Computed values

We ran r2SCAN+SOC on GaSe2 [P-1] and found that its valence spin splitting is 0.00 meV, its valence spin splitting coefficient α is 0.00 eV Å, its conduction spin splitting is 0.00 meV and its conduction spin splitting coefficient α is 0.00 eV Å.
We ran r2SCAN+SOC on Sr2NaSbO [P4/mmm] and found that its valence spin splitting is 0.00 meV, its valence spin splitting coefficient α is 0.00 eV Å, its conduction spin splitting is 0.00 meV and its conduction spin splitting coefficient α is 0.00 eV Å.
When LaCsGeI6 [P312] is calculated with r2SCAN+SOC, the valence spin splitting is 80 meV and the conduction spin splitting is 24 meV.
When ScCsCl4 [Pbcn] is calculated with r2SCAN+SOC, the valence spin splitting is 0.00 meV, the valence spin splitting coefficient α is 0.00 eV Å, the conduction spin splitting is 0.00 meV and the conduction spin splitting coefficient α is 0.00 eV Å.
When Bi2CaO4 [C2/m] is calculated with r2SCAN+SOC, the valence spin splitting is 0.00 meV, the valence spin splitting coefficient α is 0.00 eV Å, the conduction spin splitting is 0.00 meV and the conduction spin splitting coefficient α is 0.00 eV Å.
We ran r2SCAN+SOC on C10H10N4O4S2 [P2_1/c] and found that its valence spin splitting is 0.00 meV, its valence spin splitting coefficient α is 0.00 eV Å, its conduction spin splitting is 0.00 meV and its conduction spin splitting coefficient α is 0.00 eV Å.
We ran r2SCAN+SOC on TlNaCs2F6 [Fm-3m] and found that its valence spin splitting is 0.00 meV, its valence spin splitting coefficient α is 0.00 eV Å, its conduction spin splitting is 0.00 meV and its conduction spin splitting coefficient α is 0.00 eV Å.
When K2CuNbS4 [Fddd] is calculated with r2SCAN+SOC, the valence spin splitting is 0.00 meV, the valence spin splitting coefficient α is 0.00 eV Å, the conduction spin splitting is 0.00 meV and the conduction spin splitting coefficient α is 0.00 eV Å.